DFT results

We ran PBE on rhombohedral calcium hexafluoroplumbate (#148) and found that its volume is 19.7 Å³/atom.

We ran r2SCAN+U on LiNiP3O9 (R3) and found that its volume is 14.2 Å³/atom.